According to HISS, TiNbMo<sub>5</sub> in Fmm2 has a theoretical band gap of 0.00 eV.